DFT results

## Sr2MgSb2 (Cmc21)
r2SCAN results
Mg rms vibrational amplitude per axis at 0 K: 6.1 pm
Mg rms vibrational amplitude per axis at 300 K: 11.6 pm
Sr rms vibrational amplitude per axis at 0 K: 4.7 pm
Sr rms vibrational amplitude per axis at 300 K: 12.2 pm
Sb rms vibrational amplitude per axis at 0 K: 4.1 pm
Sb rms vibrational amplitude per axis at 300 K: 10.8 pm

## Sr₂ZnO₃ (No. 15)
r2SCAN results
O rms vibrational amplitude per axis at 0 K: 6.2 pm
O rms vibrational amplitude per axis at 300 K: 9.9 pm
Zn rms vibrational amplitude per axis at 0 K: 4.0 pm
Zn rms vibrational amplitude per axis at 300 K: 7.8 pm
Sr rms vibrational amplitude per axis at 0 K: 4.0 pm
Sr rms vibrational amplitude per axis at 300 K: 8.7 pm

## half-Heusler titanium cobalt antimonide
r2SCAN results
Ti rms vibrational amplitude per axis at 0 K: 4.0 pm
Ti rms vibrational amplitude per axis at 300 K: 6.5 pm
Co rms vibrational amplitude per axis at 0 K: 3.7 pm
Co rms vibrational amplitude per axis at 300 K: 6.2 pm
Sb rms vibrational amplitude per axis at 0 K: 3.1 pm
Sb rms vibrational amplitude per axis at 300 K: 6.1 pm

## post-perovskite MgGeO3 (Cmcm)
r2SCAN results
O rms vibrational amplitude per axis at 0 K: 5.0 pm
O rms vibrational amplitude per axis at 300 K: 6.7 pm
Mg rms vibrational amplitude per axis at 0 K: 6.1 pm
Mg rms vibrational amplitude per axis at 300 K: 11.8 pm
Ge rms vibrational amplitude per axis at 0 K: 3.3 pm
Ge rms vibrational amplitude per axis at 300 K: 5.7 pm

## AgCu₃In₄Te₈ (No. 1)
r2SCAN results
Te rms vibrational amplitude per axis at 0 K: 4.1 pm
Te rms vibrational amplitude per axis at 300 K: 11.5 pm

## rhombohedral yttrium oxide fluoride
r2SCAN results
O rms vibrational amplitude per axis at 0 K: 5.3 pm
O rms vibrational amplitude per axis at 300 K: 7.4 pm
F rms vibrational amplitude per axis at 0 K: 6.0 pm
F rms vibrational amplitude per axis at 300 K: 9.0 pm
Y rms vibrational amplitude per axis at 0 K: 3.4 pm
Y rms vibrational amplitude per axis at 300 K: 6.3 pm

## SrTaSbO₆ (No. 163)
r2SCAN results
Ta rms vibrational amplitude per axis at 0 K: 3.1 pm
Ta rms vibrational amplitude per axis at 300 K: 8.4 pm

## thortveitite-type indium pyrosilicate
r2SCAN results
O rms vibrational amplitude per axis at 0 K: 5.6 pm
O rms vibrational amplitude per axis at 300 K: 8.6 pm
Si rms vibrational amplitude per axis at 0 K: 3.9 pm
Si rms vibrational amplitude per axis at 300 K: 6.1 pm
In rms vibrational amplitude per axis at 0 K: 3.3 pm
In rms vibrational amplitude per axis at 300 K: 6.5 pm

## wurtzite cadmium(II) telluride (No. 186)
r2SCAN results
Cd rms vibrational amplitude per axis at 0 K: 4.9 pm
Cd rms vibrational amplitude per axis at 300 K: 16.0 pm
Te rms vibrational amplitude per axis at 0 K: 4.3 pm
Te rms vibrational amplitude per axis at 300 K: 13.9 pm

## Al₂GeSe (No. 122)
r2SCAN results
Al rms vibrational amplitude per axis at 0 K: 5.5 pm
Al rms vibrational amplitude per axis at 300 K: 10.0 pm
Ge rms vibrational amplitude per axis at 0 K: 4.3 pm
Ge rms vibrational amplitude per axis at 300 K: 9.4 pm
Se rms vibrational amplitude per axis at 0 K: 4.2 pm
Se rms vibrational amplitude per axis at 300 K: 8.9 pm

## Mg₂Si₂As₃P (No. 5)
r2SCAN results
As rms vibrational amplitude per axis at 0 K: 4.3 pm
As rms vibrational amplitude per axis at 300 K: 9.2 pm

## CuAl3As2Se2 (P-4m2)
r2SCAN results
Se rms vibrational amplitude per axis at 0 K: 4.2 pm
Se rms vibrational amplitude per axis at 300 K: 9.3 pm

## Cu₂CdSiSe₄ (No. 31)
r2SCAN results
Si rms vibrational amplitude per axis at 0 K: 4.8 pm
Si rms vibrational amplitude per axis at 300 K: 9.2 pm
Cu rms vibrational amplitude per axis at 0 K: 5.4 pm
Cu rms vibrational amplitude per axis at 300 K: 13.5 pm
Se rms vibrational amplitude per axis at 0 K: 4.3 pm
Se rms vibrational amplitude per axis at 300 K: 10.2 pm

## antifluorite dimagnesium germanide
r2SCAN results
Mg rms vibrational amplitude per axis at 0 K: 6.0 pm
Mg rms vibrational amplitude per axis at 300 K: 10.0 pm
Ge rms vibrational amplitude per axis at 0 K: 4.2 pm
Ge rms vibrational amplitude per axis at 300 K: 8.3 pm

## YVO4 (I41/amd)
r2SCAN results
O rms vibrational amplitude per axis at 0 K: 6.1 pm
O rms vibrational amplitude per axis at 300 K: 9.6 pm
V rms vibrational amplitude per axis at 0 K: 3.7 pm
V rms vibrational amplitude per axis at 300 K: 6.6 pm
Y rms vibrational amplitude per axis at 0 K: 3.5 pm
Y rms vibrational amplitude per axis at 300 K: 6.7 pm

## Sr(SCN)₂ (strontium thiocyanate) (No. 15)
r2SCAN results
C rms vibrational amplitude per axis at 0 K: 6.8 pm
C rms vibrational amplitude per axis at 300 K: 13.5 pm
N rms vibrational amplitude per axis at 0 K: 7.7 pm
N rms vibrational amplitude per axis at 300 K: 15.4 pm
S rms vibrational amplitude per axis at 0 K: 7.0 pm
S rms vibrational amplitude per axis at 300 K: 17.3 pm

## BaSi(PO₄)₂ (No. 12)
r2SCAN results
O rms vibrational amplitude per axis at 0 K: 5.5 pm
O rms vibrational amplitude per axis at 300 K: 8.6 pm
Si rms vibrational amplitude per axis at 0 K: 4.0 pm
Si rms vibrational amplitude per axis at 300 K: 6.3 pm
P rms vibrational amplitude per axis at 0 K: 3.8 pm
P rms vibrational amplitude per axis at 300 K: 6.1 pm

## delafossite YCuO₂ (No. 166)
r2SCAN results
O rms vibrational amplitude per axis at 0 K: 5.5 pm
O rms vibrational amplitude per axis at 300 K: 8.8 pm
Cu rms vibrational amplitude per axis at 0 K: 5.1 pm
Cu rms vibrational amplitude per axis at 300 K: 12.0 pm
Y rms vibrational amplitude per axis at 0 K: 3.8 pm
Y rms vibrational amplitude per axis at 300 K: 8.7 pm

## Cu₂InBS₄ (No. 82)
r2SCAN results
B rms vibrational amplitude per axis at 0 K: 5.9 pm
B rms vibrational amplitude per axis at 300 K: 8.4 pm
S rms vibrational amplitude per axis at 0 K: 4.8 pm
S rms vibrational amplitude per axis at 300 K: 8.3 pm
Cu rms vibrational amplitude per axis at 0 K: 5.3 pm
Cu rms vibrational amplitude per axis at 300 K: 11.7 pm

## ordered Sc₀.₂₅Al₀.₇₅N (No. 8)
r2SCAN results
N rms vibrational amplitude per axis at 0 K: 5.0 pm
N rms vibrational amplitude per axis at 300 K: 6.5 pm
Al rms vibrational amplitude per axis at 0 K: 4.3 pm
Al rms vibrational amplitude per axis at 300 K: 6.1 pm
Sc rms vibrational amplitude per axis at 0 K: 3.9 pm
Sc rms vibrational amplitude per axis at 300 K: 6.2 pm

## InAlN2 (Pmc21)
r2SCAN results
N rms vibrational amplitude per axis at 0 K: 5.0 pm
N rms vibrational amplitude per axis at 300 K: 6.6 pm
Al rms vibrational amplitude per axis at 0 K: 4.3 pm
Al rms vibrational amplitude per axis at 300 K: 6.0 pm
In rms vibrational amplitude per axis at 0 K: 3.3 pm
In rms vibrational amplitude per axis at 300 K: 6.4 pm

## wurtzite-stannite Cu2CdGeS4 (Pmn21)
r2SCAN results
S rms vibrational amplitude per axis at 0 K: 5.0 pm
S rms vibrational amplitude per axis at 300 K: 9.6 pm
Cu rms vibrational amplitude per axis at 0 K: 5.4 pm
Cu rms vibrational amplitude per axis at 300 K: 12.6 pm
Ge rms vibrational amplitude per axis at 0 K: 4.1 pm
Ge rms vibrational amplitude per axis at 300 K: 8.7 pm

## NbO2 (P21/c)
r2SCAN results
O rms vibrational amplitude per axis at 0 K: 5.6 pm
O rms vibrational amplitude per axis at 300 K: 7.8 pm
Nb rms vibrational amplitude per axis at 0 K: 3.1 pm
Nb rms vibrational amplitude per axis at 300 K: 5.7 pm

## Na₃In(PO₄)₂ (No. 12)
r2SCAN results
In rms vibrational amplitude per axis at 0 K: 3.4 pm
In rms vibrational amplitude per axis at 300 K: 7.1 pm

## Li6WN4 (P42/nmc)
r2SCAN results
Li rms vibrational amplitude per axis at 0 K: 7.8 pm
Li rms vibrational amplitude per axis at 300 K: 9.7 pm
N rms vibrational amplitude per axis at 0 K: 5.4 pm
N rms vibrational amplitude per axis at 300 K: 7.2 pm
W rms vibrational amplitude per axis at 0 K: 2.6 pm
W rms vibrational amplitude per axis at 300 K: 5.2 pm

## Cu₂InGaS₄ (No. 82)
r2SCAN results
S rms vibrational amplitude per axis at 0 K: 5.0 pm
S rms vibrational amplitude per axis at 300 K: 9.2 pm
Cu rms vibrational amplitude per axis at 0 K: 5.4 pm
Cu rms vibrational amplitude per axis at 300 K: 12.5 pm
Ga rms vibrational amplitude per axis at 0 K: 4.3 pm
Ga rms vibrational amplitude per axis at 300 K: 9.2 pm

## FeSi₄P₄ (No. 1)
r2SCAN results
Si rms vibrational amplitude per axis at 0 K: 4.6 pm
Si rms vibrational amplitude per axis at 300 K: 6.7 pm
P rms vibrational amplitude per axis at 0 K: 4.4 pm
P rms vibrational amplitude per axis at 300 K: 6.5 pm
Fe rms vibrational amplitude per axis at 0 K: 3.5 pm
Fe rms vibrational amplitude per axis at 300 K: 5.4 pm

## zincblende aluminium arsenide (No. 216)
r2SCAN results
Al rms vibrational amplitude per axis at 0 K: 5.2 pm
Al rms vibrational amplitude per axis at 300 K: 9.1 pm
As rms vibrational amplitude per axis at 0 K: 4.1 pm
As rms vibrational amplitude per axis at 300 K: 8.6 pm

## MgGa₂SiN₄ (No. 121)
r2SCAN results
Ga rms vibrational amplitude per axis at 0 K: 3.5 pm
Ga rms vibrational amplitude per axis at 300 K: 5.7 pm

## α-silver gallate
r2SCAN results
O rms vibrational amplitude per axis at 0 K: 5.1 pm
O rms vibrational amplitude per axis at 300 K: 7.4 pm
Ga rms vibrational amplitude per axis at 0 K: 3.6 pm
Ga rms vibrational amplitude per axis at 300 K: 6.8 pm
Ag rms vibrational amplitude per axis at 0 K: 3.9 pm
Ag rms vibrational amplitude per axis at 300 K: 8.9 pm

## BiGaO₃ (No. 54)
r2SCAN results
O rms vibrational amplitude per axis at 0 K: 6.1 pm
O rms vibrational amplitude per axis at 300 K: 10.7 pm
Ga rms vibrational amplitude per axis at 0 K: 3.8 pm
Ga rms vibrational amplitude per axis at 300 K: 7.8 pm
Bi rms vibrational amplitude per axis at 0 K: 3.2 pm
Bi rms vibrational amplitude per axis at 300 K: 8.5 pm